[r2SCAN meta-GGA] GaSnS2 in I4/mcm: gallium electric field gradient (Vzz) = -3.29 ×10²¹ V/m², electric field gradient asymmetry η at the gallium nucleus = 0.00, Ga quadrupolar coupling constant CQ (absolute value) = 13.6 MHz, highest pure quadrupole resonance frequency of gallium = 6.80 MHz, tin electric field gradient (Vzz) = -40.3 ×10²¹ V/m², electric field gradient asymmetry η at the tin nucleus = 0.00